First-principles data

## Na2PbNiO4 in C2/m
r2SCAN+U results
remark: the magnetic order is undecided
maximum local magnetic moment: 1.71 μB
spontaneous magnetization: 0.00 T
min(E_non-FM) − EFM: -1 meV per magnetic atom

## CuPd3O4 in Pmna
DFT-HSE06 results
maximum local magnetic moment: 0.72 μB
spontaneous magnetization: 0.00 T
min(E_non-FM) − EFM: -16 meV per magnetic atom

## Ba3Ag2 in R-3
r2SCAN+rVV10 results
remark: the magnetic order is undecided
maximum local magnetic moment: 0.04 μB
spontaneous magnetization: 0.02 T
unsigned degree of spin polarisation at EF: 9 %

## RuN2O2F4 in C2/m
optB86b-vdW results
maximum local magnetic moment: 0.42 μB
spontaneous magnetization: 0.00 T